{"compound": "MoNF", "space_group": "P6_3mc", "method": "r2SCAN+D4", "density [g/cm³]": 5.86, "energy above competing phases [meV/atom]": 510, "states at Fermi level [per eV per atom]": 0.24}